formula	system	functional	remark	result
OH-covered m-ZrO2(-111) with 4.5 nm⁻² bridge-bonded OH, after one-for-one Cl-for-OH exchange of 4.5 OH nm⁻²	simulation cell with a 1.33 nm² cross-section parallel to the surface	r2SCAN+rVV10	-	average Bader charge, before surface modification, on surface Zr atoms that receive 1 added Cl 2.67 e; Q_Bader (mean, after modification) of surface Zr bonded to 1 added Cl 2.64 e; initial mean bond distance to back-bonded O neighbors, intact bonds, for surface Zr that takes up 1 added Cl 2.169 Å; average backbond length to O after the modification for surface Zr bound to 1 of the added Cl (intact backbonds only) 2.158 Å
anatase-phase TiO2(101) slab, bare at the start, after O → 2 F replacement at 7.8 O sites per nm²	simulation cell with a 1.16 nm² cross-section parallel to the surface	r2SCAN+rVV10	a rebuilt layer, which a real surface needn't reach	average Bader charge, before surface modification, on surface Ti atoms that receive 2 added F 2.31 e; Q_Bader (mean, after modification) of surface Ti bonded to 2 added F 2.41 e; initial mean bond distance to back-bonded O neighbors, intact bonds, for surface Ti that takes up 2 added F 1.968 Å; average backbond length to O after the modification for surface Ti bound to 2 of the added F (intact backbonds only) 1.959 Å
reconstructed bare β-Ga2O3(010) after substitution of Cl for O (5.1 O sites per nm², 2 Cl per site)	simulation cell with a 1.37 nm² cross-section parallel to the surface	r2SCAN+rVV10	a rebuilt layer, which a real surface needn't reach	average Bader charge, before surface modification, on surface Ga atoms that receive 1 added Cl 1.96 e; Q_Bader (mean, after modification) of surface Ga bonded to 1 added Cl 1.93 e; initial mean bond distance to back-bonded O neighbors, intact bonds, for surface Ga that takes up 1 added Cl 1.939 Å; average backbond length to O after the modification for surface Ga bound to 1 of the added Cl (intact backbonds only) 1.898 Å
initially clean amorphous InGaZnO4 after adsorption of 7.7 HF/nm²	simulation cell with a 1.16 nm² cross-section parallel to the surface	r2SCAN+rVV10	a rebuilt layer, which a real surface needn't reach; one patch of a glass that a learned potential made	average Bader charge, before surface modification, on surface In atoms that receive 1 added F 1.94 e; Q_Bader (mean, after modification) of surface In bonded to 1 added F 2.03 e; initial mean bond distance to back-bonded O neighbors, intact bonds, for surface In that takes up 1 added F 2.156 Å; average backbond length to O after the modification for surface In bound to 1 of the added F (intact backbonds only) 2.187 Å
initially bare Si0.5Ge0.5(100), with buckled dimers (p(2×2)), after adsorbing 6.5 HCl per nm²	1.23 nm² cell	r2SCAN+rVV10	a rebuilt layer, which a real surface needn't reach; one random arrangement of the alloy	average Bader charge, before surface modification, on surface Ge atoms that receive 1 added H -0.01 e; Q_Bader (mean, after modification) of surface Ge bonded to 1 added H 0.31 e; mean length of the intact back bonds to Ge, Si before the modification (surface Ge bonded to 1 H of the added atoms) 2.505 Å; mean length of the intact back bonds to Ge, Si after the modification (surface Ge bonded to 1 H of the added atoms) 2.434 Å
initially clean Cu(111) after adsorption of 9.1 H atoms per nm²	simulation cell with a 0.66 nm² cross-section parallel to the surface	r2SCAN+rVV10	-	average Bader charge, before surface modification, on surface Cu atoms that receive 2 added H -0.03 e; Q_Bader (mean, after modification) of surface Cu bonded to 2 added H 0.19 e; starting mean length of the surviving Cu–Cu back bonds at surface Cu to which 2 added H will be bonded 2.513 Å; mean Cu–Cu back-bond length after modification, intact back bonds of surface Cu bonded to 2 added H 2.533 Å
initially bare Mo(110), after adsorbing 28.6 H per nm²	0.84 nm² cell	r2SCAN+rVV10	a rebuilt layer, which a real surface needn't reach	average Bader charge, before surface modification, on surface Mo atoms that receive 4 added H -0.07 e; Q_Bader (mean, after modification) of surface Mo bonded to 4 added H 0.55 e; starting mean length of the surviving Mo–Mo back bonds at surface Mo to which 4 added H will be bonded 2.695 Å; mean Mo–Mo back-bond length after modification, intact back bonds of surface Mo bonded to 4 added H 2.741 Å
initially bare InP(110), after adsorbing 8.2 HBr per nm²	1.47 nm² cell	r2SCAN+rVV10	a rebuilt layer, which a real surface needn't reach	average Bader charge, before surface modification, on surface In atoms that receive 1 added Br 0.90 e; Q_Bader (mean, after modification) of surface In bonded to 1 added Br 1.10 e; initial mean bond distance to back-bonded P neighbors, intact bonds, for surface In that takes up 1 added Br 2.538 Å; average backbond length to P after the modification for surface In bound to 1 of the added Br (intact backbonds only) 2.546 Å